First-principles data

Au4Ag4Sn in I4/mmm was studied in DFT (PBEsol), where its volume equals 17 Å3/atom.
Within r2SCAN+rVV10, W2S3Se in R3m (-3.6% biaxial strain in the (0001) plane, other dimensions held) is found to have a calculated lowest direct bandgap of 2.145 eV.
Within MACE-MPA-0 (machine-learned potential), LuLiO₂ in P6₃/mmc, #194 is found to have a bulk elastic modulus of 104 GPa.
Ti₄InN₂S in P6̄m2, #187 (biaxial ε_∥ = +1.2%, (112̄0) plane) was studied in DFT (r2SCAN), where its perpendicular strain ε_⊥ along the (112̄0) normal equals -0.728 %.
Within hybrid DFT (HSE06), In₄AlAs₅ in Cm, #8 (biaxial ε_∥ = -1.5%, (100) plane) is found to have a lattice parameter a of 14.11 Å, a b of 4.189 Å, a unit-cell parameter c of 10.26 Å, a theoretical density of 5.362 g/cm^3, a mean nearest-neighbour (NN) spacing of 2.549 Å and a shortest In–X distance (X in the first shell) of 2.608 Å.
Within MACE-MPA-0 (machine-learned potential), La₂TaNbO₈ in P2, #3 is found to have a G_VRH of 54.76 GPa, a VRH Young's modulus of 144.2 GPa, an isotropic Poisson ratio (VRH) of 0.317, a speed of sound (longitudinal, polycrystalline) of 5.535 km s⁻¹, a polycrystalline shear wave velocity of 2.865 km s⁻¹ and a Debye temperature (elastic) of 395.2 K.
Within sX-LDA, Cs2NiBrCl5 in I4mm (+2.4% biaxial strain in the (001) plane) is found to have a calculated bandgap energy of 1.4 eV.
Within DFT (r2SCAN), AlTaO4 in P21/c is found to have an E_f of -3.2 eV/atom.
Within r2SCAN+D4, LiLa₂AgO₂Se₂ in P4̄m2, #115 (at the lattice parameters of LiLa₂AgO₂S₂) is found to have a calculated bandgap energy of 2.7 eV.
MgGa₂Te₄ in Aem2, #39 was studied in BLYP+D3(BJ) (remark: doubtful: it includes the strain energy of another functional's geometry), where its energy relative to the ordered I4̄2m structure equals -3.104 meV per atom.
Within DFT (PBEsol), WMoCo₈Al₂ in P3m1, #156 is found to have a lattice parameter a of 4.618 Å, a unit-cell parameter c of 7.467 Å, a theoretical density of 9.696 g/cm^3 and a mean nearest-neighbour (NN) spacing of 2.401 Å.
Within r2SCAN-L, Ba₂FePbO₆ in Fm3̄m, #225 (remark: not the ground state) is found to have a calculated bandgap energy of 0.0 eV.
Within BEEF-vdW, Cs₂TaBr₆ in Fm3̄m, #225 is found to have a lowest optical-branch frequency at the BZ center (negative for an imaginary mode) of 32.71 cm^-1.
Within DFT (r2SCAN), beryllium monoxide in P4₂/mnm, #136 is found to have a conduction-band effective mass of 0.58 m0.
Y₄SeTe₅ in C2/m, #12 (biaxial ε_∥ = +2.4%, (010) plane) was studied in DFT (r2SCAN), where its lattice parameter a equals 19.28 Å, its b equals 4.259 Å, its unit-cell parameter c equals 8.888 Å, its theoretical density equals 5.031 g/cm^3, its mean nearest-neighbour (NN) spacing equals 3.018 Å and its shortest Se–X distance (X in the first shell) equals 3.071 Å.
Within DFT (PBEsol), ZrTiN2 in P2/m is found to have an electronic DOS in a window of about ±0.4 eV centered on the Fermi energy of 0.421 states/eV per atom and an energy relative to the ordered C2 structure of 21.18 meV per atom.